Simulation summary

At the DFT (PBEsol) level, BaCuSn [P$\bar{6}$m2] shows a density of states within about 0.4 eV of the Fermi level of 0.747 states/eV per atom.
At the r2SCAN meta-GGA level, a neutral germanium-on-nickel antisite defect ($\mathrm{Ge_{Ni}}$) in Pd$_3$Ni$_3$Ge$_2$Si [P31m] (27-atom supercell) shows a density of states within about 0.4 eV of the Fermi level of 0.289 states/eV per atom.
According to HSE06 hybrid DFT, aluminum substituting for nickel ($\mathrm{Al_{Ni}}$) in ZrNiSi$_2$ [Cmcm] (substituted fraction x = 1/8) has a density of states within about 0.4 eV of the Fermi level of 0.257 states/eV per atom.
At the r2SCAN+SOC level, tin substituting for tantalum ($\mathrm{Sn_{Ta}}$) in alpha-tantalum hemicarbide (substituted fraction x = 1/18) shows a density of states within about 0.4 eV of the Fermi level of 0.240 states/eV per atom.
According to r2SCAN meta-GGA, Mg$_2$Cu$_5$Ga$_4$ [Fmmm] has a density of states within about 0.4 eV of the Fermi level of 0.256 states/eV per atom.
According to HSE12s, a neutral boron-on-phosphorus antisite defect ($\mathrm{B_{P}}$) in LaCo$_2$BP [I4mm] (25-atom supercell) has a density of states within about 0.4 eV of the Fermi level of 0.363 states/eV per atom.
At the optB88-vdW level, antimony substituting for molybdenum ($\mathrm{Sb_{Mo}}$) (site 2 of 2) in TiMo$_2$TaSe$_8$ [Pmm2] (substituted fraction x = 1/8) shows a density of states within about 0.4 eV of the Fermi level of 0.502 states/eV per atom.
According to MVS, Sn substituting for Ge (site 3 of 6) in Ge6Si3C [Cm] (1 in 18) has a density of states within about 0.4 eV of the Fermi level of 0.046 states/eV per atom.
According to r2SCAN meta-GGA, silver substituting for platinum ($\mathrm{Ag_{Pt}}$) in Rh$_2$Pt [P$\bar{3}$m1] (substituted fraction x = 1/9) has a density of states within about 0.4 eV of the Fermi level of 1.466 states/eV per atom.
According to r2SCAN meta-GGA, Mo$_3$MnAl$_2$C$_2$ [Cm] has a density of states within about 0.4 eV of the Fermi level of 0.481 states/eV per atom, a spin polarisation near the Fermi level of -11.15 % and a largest spin moment on one atom of 2.422 μB.
According to HISS, phosphorus substituting for carbon ($\mathrm{P_{C}}$) in a sheet of Nb$_2$CSe$_2$ (substituted fraction x = 1/9) (remark: doubtful: the cells may differ in a second way, such as a distortion that only some of them made, so their differences needn't come from the stated change) has a density of states within about 0.4 eV of the Fermi level of 0.129 states/eV per atom.
At the r2SCAN meta-GGA level, a neutral Pd vacancy (site 1 of 5) in Pd14InSb [P4/mmm] (32-atom cell) (remark: doubtful: the average over energy may be far from the value at the Fermi level itself, and can even change the other way) shows a density of states within about 0.4 eV of the Fermi level of 1.018 states/eV per atom.
According to HSE06 hybrid DFT, tantalum substituting for niobium ($\mathrm{Ta_{Nb}}$) (site 2 of 2) in Ti$_2$Si$_3$Nb$_2$C$_7$ [Cm] (substituted fraction x = 1/6) has a density of states within about 0.4 eV of the Fermi level of 0.196 states/eV per atom.
At the DFT-LDA level, bismuth substituting for tellurium ($\mathrm{Bi_{Te}}$) (next to 2 Cu and 2 Zr) in Cu$_2$ZrTe$_3$ [C2/m] (substituted fraction x = 1/12) shows a density of states within about 0.4 eV of the Fermi level of 0.260 states/eV per atom.
According to r2SCAN meta-GGA, Nb$_{12}$Ga$_6$BC$_5$ [P$\bar{3}$1m] has a density of states within about 0.4 eV of the Fermi level of 0.386 states/eV per atom.
At the HSE06 hybrid DFT level, a neutral B vacancy in La2Ir5B4 [Fmmm] (33-atom cell) shows a density of states within about 0.4 eV of the Fermi level of 0.146 states/eV per atom.
According to r2SCAN+SOC, tungsten substituting for hafnium ($\mathrm{W_{Hf}}$) (15-fold site) in Hf$_3$AlN [Cmcm] (substituted fraction x = 1/18) has a density of states within about 0.4 eV of the Fermi level of 0.429 states/eV per atom.
According to WC, a two-dimensional (2D) nanosheet of TaSn$_3$S$_6$Se$_2$ has a density of states within about 0.4 eV of the Fermi level of 0.174 states/eV per atom.
At the DFT-LDA level, Y$_6$ZnTe$_2$ [P$\bar{6}$2m] shows a density of states within about 0.4 eV of the Fermi level of 1.272 states/eV per atom.
At the vdW-DF-cx level, Zr substituting for La (site 1 of 2) in CaLa5S8 [I-4] (1 in 10) shows a density of states within about 0.4 eV of the Fermi level of 0.319 states/eV per atom.
According to DFT (PBEsol), bromine substituting for tellurium ($\mathrm{Br_{Te}}$) (6-fold site) in a sheet of gadolinium tritelluride (GdTe$_3$) (substituted fraction x = 1/24) has a density of states within about 0.4 eV of the Fermi level of 0.336 states/eV per atom, a net spin moment of the cell of 55.49 μB and a largest spin moment on one atom of 6.970 μB.
At the r2SCAN meta-GGA level, neutral boron at an interstitial site ($\mathrm{B_{i}}$) in Pd$_2$CuIn [P4/mmm] (32-atom supercell) shows a density of states within about 0.4 eV of the Fermi level of 0.290 states/eV per atom.
According to r2SCAN meta-GGA, a neutral hafnium monovacancy ($\mathrm{V_{Hf}}$) (15-fold site) in Hf$_{10}$PtSb$_5$ [C2] (32-atom supercell) has a density of states within about 0.4 eV of the Fermi level of 0.647 states/eV per atom.
At the DFT (PBEsol) level, Pt$_4$NiCo$_5$ [Cmmm] shows a density of states within about 0.4 eV of the Fermi level of 1.175 states/eV per atom, a spin polarisation near the Fermi level of -55.85 %, a shear modulus (Hill average) of 122.3 GPa, a Young's modulus (Hill average) of 315.2 GPa, a highest zone-centre vibration of the computed cell of 250.4 cm⁻¹ and a largest spin moment on one atom of 1.844 μB.